At the r²SCAN level, SmAg2In (Fm-3m) shows a bulk elastic modulus of 83 GPa.